First-principles data

With DFT-PBEsol, we obtain for NiCo₂AgAl₂ (P4̄m2) a density of states within about 0.4 eV of the Fermi level of 1.071 states/eV per atom, a spin polarisation near the Fermi level of -61.43 % and a largest spin moment on one atom of 1.848 μB.

Calculations on Ge₂Sn₂S₃Se (Cm) with DFT-PBEsol yield a density of 5.250 g/cm³, a mean distance to the nearest neighbour of 2.681 Å, a lattice constant a of 13.35 Å, a lattice constant b of 3.939 Å, a lattice constant c of 6.809 Å and a β of the conventional cell of 99.59 °.